{"formula": "an isolated pair of neutral B and Ga atoms", "case": "lowest electronic state found, relative to the separate atoms", "xc": "scalar-relativistic Hartree-Fock", "remark": "not checked against measurements", "interatomic potential energy U(r) at r = 0.35 Å [eV]": 887.0, "interatomic potential energy U(r) at r = 0.4 Å [eV]": 644.7, "interatomic potential energy U(r) at r = 0.45 Å [eV]": 473.6, "interatomic potential energy U(r) at r = 0.5 Å [eV]": 347.4, "interatomic potential energy U(r) at r = 0.6 Å [eV]": 190.1, "interatomic potential energy U(r) at r = 0.7 Å [eV]": 111.0}
{"formula": "α-cristobalite SiO2(101) with 4.9 single silanols per nm²", "case": "surface O atom (bonded to H, and to C of the adsorbate; accepting an H bond from O, donating an H bond to O; 1.3 Å above the adsorbate-free surface's top heavy atom) beside reacted butanal (turned into C4H9O2 (with OH from the slab, on Si)), coverage 0.61 per nm²", "xc": "r2SCAN on r2SCAN+rVV10 geometries", "remark": "other products may be lower", "Bader charge on O in the ground state [e]": -1.21, "final-state Bader charge of O, including the core-hole charge [e]": -0.76}
{"formula": "wurtzite Al0.83Sc0.17N doped with 12.5% Y on the cation sites", "case": "no applied stress, one SQS realization with cell contents Al34Sc8Y6N48, uniformly poled (one domain)", "xc": "DFT-r2SCAN", "remark": "not checked against measurements", "e33 piezoelectric coefficient [C/m2]": 2.19, "e31 piezoelectric coefficient [C/m2]": -0.71, "e15 piezoelectric coefficient [C/m2]": -0.30, "clamped-film piezoelectric coefficient e31,f [C/m2]": -1.89}
{"formula": "MoOI3* → MoOI2* + I* on Mo(321)", "xc": "harmonic transition-state theory on rev-vdW-DF2", "remark": "this method missed its lab check on barriers; a pose with a barely broken bond is lower; the barrier may be too low, as DFT didn't follow the whole path", "log10(k_f/s⁻¹) at 200 °C": 12.1, "log10(k_f/s⁻¹) at 300 °C": 12.1, "log10(k_f/s⁻¹) at 400 °C": 12.2}
{"formula": "pair of neutral Fe and Kr atoms in vacuum", "case": "lowest-energy state found, μ > 0 for Kr(δ+) polarity", "xc": "scalar-relativistic r2SCAN", "dipole moment μ at an interatomic distance of 0.25 Å [D]": 0.64, "dipole moment μ at an interatomic distance of 0.3 Å [D]": 0.86, "dipole moment μ at an interatomic distance of 0.35 Å [D]": 1.77, "dipole moment μ at an interatomic distance of 0.4 Å [D]": 2.32, "dipole moment μ at an interatomic distance of 0.45 Å [D]": 3.65, "dipole moment μ at an interatomic distance of 0.5 Å [D]": 4.48}
{"formula": "gas-phase dissociative electron attachment e⁻ + SiMeCl → SiCl⁻ + CH3", "xc": "PBE0-D3(BJ)//ωB97X-D3(BJ)", "remark": "not checked against measurements", "E_th (thermochemical, 0 K) [eV]": 1.74}
{"formula": "bare Cu(111) surface", "case": "inhibitor layer of p-toluidine (bound by toluidine → C7H8N* + ½ H2), surface cell area 1.48 nm², 0.7 molecules nm⁻²", "xc": "r2SCAN+rVV10", "work function Φ [eV]": 4.18}
{"formula": "NbOI2-structured monolayer NbOBr2", "case": "in a form with no polar shift, on its own relaxed lattice", "xc": "r2SCAN+rVV10", "remark": "not checked against measurements", "energy relative to the polar phase [meV per 8-atom cell]": 14.15}
{"formula": "amorphous InGaZnO_x (In/Ga/Zn molar ratio 3/1/2)", "case": "O atom (of a hydroxyl; neighbours In at 2.32 Å (which has 6 O), In at 2.34 Å (6 O), In at 2.36 Å (6 O); H at 0.972 Å; 0.97 Å from the defect) at interstitial H (charge +1; as a hydroxyl; nearest metals In at 2.6 Å, In at 2.6 Å, In at 2.7 Å, In at 3.1 Å and In at 3.3 Å)", "xc": "DFT-r2SCAN", "remark": "not checked against measurements; a learned potential made the glass; without the cell's charged background, about 0.2 eV higher per unit of positive charge; with the core hole its sign may differ", "initial-state contribution to the O 1s binding energy shift from the average over O atoms in the defect-free film [eV]": 1.24, "initial-state chemical shift of the O 1s XPS binding energy from the same atom's defect-free value [eV]": 1.70}
{"formula": "reactant complex of the gas-phase ligand exchange Ru(dmpd)2 + AlH3 → RuH(dmpd) + AlH2(dmpd)", "case": "singlet; dmpd: 2,4-dimethylpentadienyl", "xc": "r2SCAN-D4//ωB97X-D3(BJ)", "remark": "not checked against measurements", "enthalpy relative to the separated reactants at 298 K [kJ/mol]": -52.0}
{"formula": "wurtzite GaN", "sg": "P63mc", "case": "Cd on Ga's site, net spin 1 μB at charge 0 and 0 μB at charge -1", "xc": "DD-r2SCAN", "remark": "such values missed their lab check", "effective vibrational quantum ħΩ at charge 0 along the generalized coordinate Q between charge states 0 and -1 [meV]": 31, "reorganization energy in charge state -1, from the optimized geometry of charge state 0 [eV]": 0.50, "Huang–Rhys factor in charge state -1, starting from the geometry of charge state 0": 11, "effective vibrational quantum ħΩ at charge -1 along the generalized coordinate Q between charge states 0 and -1 [meV]": 39, "emission linewidth at 0 K for electron capture by the 0 charge state [eV]": 0.40}
{"formula": "Cl-decorated (10-11)[1-210] symmetric tilt grain boundary in hcp Ru", "case": "replacing Ru, 7.6 solute atoms per nm²", "xc": "PBEsol + Landauer transport", "remark": "the same calculation in r2SCAN missed its lab check on pure metals' clean boundaries; the solute changed the boundary's structure; may not be converged", "Δγ_GB (specific resistance change from the clean GB) [fΩ m²]": 0.442, "resistance–area product (RA) [fΩ m²]": 0.725, "mean electron reflectance [%]": 54.0, "specific Landauer conductance (per unit area) [×10¹⁵ S/m²]": 0.7440}
{"formula": "ruthenium aluminide (RuAl)", "sg": "Pm-3m, #221", "case": "unsupported 0.84-nm-thick nanosheet with (110) faces, made, 4 monolayers, 300 K, transport along [001]", "xc": "PBEsol + non-self-consistent spin-orbit coupling on rescaled r2SCAN geometries", "remark": "not checked against measurements; functionals differ widely on its moments", "G_ball/W (ΔE_F = -0.2 eV) [G₀/nm]": 11.3, "G_ball/W (ΔE_F = -0.1 eV) [G₀/nm]": 11.5, "G_ball/W (ΔE_F = +0.1 eV) [G₀/nm]": 12.0, "G_ball/W (ΔE_F = +0.2 eV) [G₀/nm]": 11.5}
{"formula": "[Ru(HO2)(H2O)5]²⁺ dissolved in water", "case": "octahedral, doublet, ligand bound by 1 O, protonated at O; ligand, in any protonation state: peroxide", "xc": "B3LYP-D4/C-PCM with 12 explicit outer waters", "mean Ru–O_ligand bond distance [Å]": 1.926, "d_avg(Ru–OH₂) [Å]": 2.087, "no. of H-bonds donated to outer H₂O": 10, "no. of H-bonds accepted from outer H₂O": 4}
{"formula": "clean AlAs(110)", "case": "band of the Al-As stretch of AsH bonded to Al and C (mixed with the motion of the slab's own bonds; one mode per cell) at the reacting site after the step AsH2C(CH3)3(g) → AsHC(CH3)3* + H* (at two bonded surface atoms (bare Al and bare As)), cell covering 1.4 square nanometres", "xc": "rev-vdW-DF2", "remark": "the product may have lower forms", "wave number (harmonic) [cm⁻¹]": 348}
{"formula": "dizirconium silicide (Zr2Si)", "sg": "I4/mcm, #140", "case": "monocrystalline with (111) top facet, current flow in the plane of that facet and normal to [10-1], zero surface specularity", "xc": "r2SCAN + a Boltzmann size-effect model", "remark": "not checked against measurements; its bulk resistivity comes from a calculation that missed its lab check", "thin-film resistivity at 295 K and 5 nm thickness [μΩ-cm]": 54.3, "thin-film resistivity at 295 K and 10 nm thickness [μΩ-cm]": 41.7, "thin-film resistivity at 295 K and 20 nm thickness [μΩ-cm]": 34.7}
{"formula": "P-3m1 Pt2Al3(01-12) with a flat, clean surface", "case": "minimal surface repeat unit", "xc": "DFT-r2SCAN", "relaxation of the surface layer spacing d_12 (positive if it expands) [%]": -2.1}
{"formula": "N on O's site in amorphous In-Ga-Zn oxide (In:Ga:Zn = 1:2:1)", "case": "at an O site originally bonded to Ga at 1.88 Å, Zn at 2.03 Å, Zn at 2.12 Å, In at 2.32 Å", "xc": "HSE06 (relaxed in HSE06)", "remark": "a learned potential made the glass; not checked against measurements, and a related check on crystals missed; one site in one model", "effective correlation energy U_eff [eV]": -0.48}
{"formula": "gaseous AsH2(NMe2)", "case": "name: (dimethylamino)arsine", "xc": "r2SCAN-D4//ωB97X-D3(BJ)", "remark": "not checked against measurements; the ion is at best metastable", "adiabatic electron affinity [eV]": -0.46, "anion vertical detachment energy [eV]": 0.49}
{"formula": "excess Al atom in non-crystalline SiO2", "case": "total charge 0, sample mean over the set of cells", "xc": "DD-PBE0 on r2SCAN geometries", "remark": "not checked against measurements; a learned potential made the glass; a lower path may be missing; charge or spin leaves the guest in some cells", "E_m (10 Å, from lowest-energy site) [eV]": 2.84}
{"formula": "wurtzite GaN co-doped with Li (4.17% of cation sites) and Si (8.33% of cation sites)", "case": "no applied stress, one SQS realization with cell contents Ga42Si4Li2N48, uniformly poled (one domain)", "xc": "DFT-PBEsol", "remark": "the same calculation in r2SCAN+rVV10 missed its lab check", "piezoelectric coefficient d33 [pm/V]": 2.8, "piezoelectric coefficient d31 [pm/V]": -1.5, "piezoelectric coefficient d15 [pm/V]": -3.2, "effective piezoelectric coefficient d33,f of a clamped film along c [pm/V]": 2.07}
{"formula": "gas-phase reaction WOCl4(py) → WOCl4 + pyridine", "case": "py: pyridine", "xc": "PBE0-D3(BJ)", "remark": "this method missed its lab check", "BDE at 298 K [kJ/mol]": 93.6, "reaction entropy change at 298 K, 1 bar [J/(mol K)]": 172}
{"formula": "clean (010)-oriented NiSi surface (Pnma convention, b shorter than a and c)", "case": "surface Si atom (bonded to 4 Ni and Si, and to N of the adsorbate; 0.1 Å above the adsorbate-free surface's top heavy atom) beside adsorbed atomic N, 0.89 nm⁻² coverage", "xc": "PBEsol ΔSCF on r2SCAN+rVV10 geometries", "remark": "its lab check passed, but had no case like this; the thin slab distorts; the surface is metastable, as it has a lower form", "binding energy E_b of the silicon 2p3/2 level with respect to the Fermi energy after calibration to one experimental line [eV]": 99.81, "XPS chemical shift of Si 2p3/2 from the substrate component [eV]": 0.05}
{"formula": "silicon (Si)", "case": "pair made of interstitial C and interstitial H, net magnetization 1 μB (q = 0), 0 μB (q = -1)", "xc": "DD-r2SCAN", "remark": "such barriers missed their lab check, and real ones can be far lower", "electron capture barrier E_b (classical, CCD, initial charge state q = 0) [eV]": 0.02, "E_b (Marcus), electron capture, q = 0 [eV]": 0.02, "nonradiative hole capture barrier in the Marcus approximation, charge state -1 before capture [eV]": 1.04}
{"formula": "vitreous Si4O5N2", "case": "one H2O molecule, static, min.-energy site, 1 cell, d(center–nearest atom) = 2.82 Å in pristine glass, min. contact d(H···O) = 2.04 Å", "xc": "r2SCAN+rVV10", "remark": "a learned potential made the glass; for the intact gas, which may also react with the glass", "largest harmonic wavenumber of the guest species with the host immobilized [cm⁻¹]": 3770, "rigid-host harmonic frequency ω of guest mode 2 (in descending order of frequency) [cm⁻¹]": 3690, "rigid-host harmonic frequency ω of guest mode 3 (in descending order of frequency) [cm⁻¹]": 1640, "rigid-host harmonic frequency ω of guest mode 4 (in descending order of frequency) [cm⁻¹]": 510, "rigid-host harmonic frequency ω of guest mode 5 (in descending order of frequency) [cm⁻¹]": 430, "rigid-host harmonic frequency ω of guest mode 6 (in descending order of frequency) [cm⁻¹]": 310}
{"formula": "diffusion of the interstitial N along the (211) twin boundary in θ-CuAl2", "xc": "RPBE", "remark": "not checked against measurements", "defect segregation energy with respect to bulk CuAl2 (negative = bound) [eV]": -0.24}
{"formula": "a free-standing (110) film of 6 cation layers cut from tetragonal (P42/nmc) ZrO2", "case": "indexed on a 3.6 × 3.6 × 5.2 Å cell, with 2 × (O replaced by 2 F) on each face per 26 Å² cell", "xc": "r2SCAN+rVV10", "remark": "not checked against measurements; it may have no barrier to the lower form; only metastable", "surface energy γ (mean of both faces, relative to the crystal and free HF and H2O at 0 K) [J m-2]": -1.32, "energy measured from bulk monoclinic (P21/c) and reservoirs of free HF and H2O at 0 K [meV per cation]": -302.7, "total-energy change per oxygen atom of the bare film replaced by 2 F, with uptake of HF and release of H2O (exothermic if negative) [eV]": -2.855, "E_rel with respect to the lowest minimum located for this film [meV per cation]": 39, "magnitude of the vacuum-level step across the film [eV]": 0.12, "ionisation potential shift relative to the clean slab (measured from the bulk valence band maximum, averaged over the two faces) [eV]": 0.15}
{"formula": "H2SO4-promoted Si–O hydrolysis in water of Si(CH3)(OH)2-OSiH3 (a cluster model of low-k organosilicate glass)", "case": "1 M pre-complexed etchant, +3 explicit H2O, associative route", "xc": "LC-ωPBE-D3(BJ)/SMD//B3LYP-D4", "remark": "this method missed its lab check", "Gibbs free energy of the product complex relative to the separated reactants at 25 °C [kJ/mol]": 29.4}
{"formula": "rutile tin dioxide", "sg": "P42/mnm, #136", "case": "pair made of F substituting for O and a vacancy on the O sublattice, lowest-energy configuration for each charge state", "xc": "DFT-r2SCAN", "remark": "not checked against measurements", "lowest eigenvalue of the elastic dipole tensor in charge state +1, with the Fermi level at the VBM (positive for lattice expansion) [eV]": -2.8, "second-largest principal value of the elastic dipole tensor P_ij at q = +1 with the Fermi level at the valence band edge (positive sign for expansion) [eV]": 0.3, "highest principal component of the elastic dipole tensor, P_max (charge state +1, Fermi level at the valence band maximum, positive for expansion of the host) [eV]": 9.3}
{"formula": "gaseous Al(CH3)F2", "case": "10 Pa in 100 Pa N2", "xc": "unimolecular rate theory on CCSD(T)//PBE0-D3(BJ)", "remark": "the same calculation in ωB97M-V missed its lab check on main-group rates", "upper bound on the total one-step unimolecular decomposition rate constant, as log10(k/s⁻¹), at 100 °C": -31.9, "upper bound on the total one-step unimolecular decomposition rate constant, as log10(k/s⁻¹), at 200 °C": -21.5, "upper bound on the total one-step unimolecular decomposition rate constant, as log10(k/s⁻¹), at 300 °C": -14.9, "upper bound on the total one-step unimolecular decomposition rate constant, as log10(k/s⁻¹), at 400 °C": -10.3, "temperature for an upper-limit total one-step unimolecular decomposition rate of 0.01 s⁻¹ [°C]": 755}
{"formula": "wurtzite GaN doped with 16.7% La on the cation sites", "case": "film orientation (0001), -2% biaxial strain, single quasi-random Ga40La8N48 supercell, mono-domain", "xc": "DFT (LDA)", "remark": "the same calculation in r2SCAN+rVV10 missed its lab check", "d33,f along the film normal [pm/V]": 2.40}
{"formula": "gas-phase reaction Al(MeCp)Cl2 → AlHCl2 + cyclo[C(CH2)CHCHCHCH]", "xc": "transition-state theory on ωB97M-V//PBE0-D3(BJ) with Lindemann falloff", "remark": "this method missed its lab check on main-group rates; a bond opens before this saddle, over an unknown barrier", "log k upper limit (base 10, k in s⁻¹) at 300 °C and 100 Pa N2": -7.4}